Calculated properties

r²SCAN+rVV10//rev-vdW-DF2 predicts that cyclo[C(C(CH2)(CH3))CH(O)CHC(CH2)CHCH] adsorbed on Ru(0001) (remark: the same calculation in rev-vdW-DF2 missed its lab check) has a ΔEf (vs. CH4(g), H2O(g), H2(g)) of 7.96 eV.